Simulation summary

DFT-PBEsol run on LaFe2Si, (11-20) film, about 8 Å thick (on the ordered crystal's own axes), with Os for the outermost Fe finished: work function = 3.73 eV
AM05 run on orthorhombic KCuHfS3 [Cmcm, no. 63], Nb at the Hf position, 1/6 substitution finished: net spin moment of the cell = 0.998 μB, largest spin moment on one atom = 0.673 μB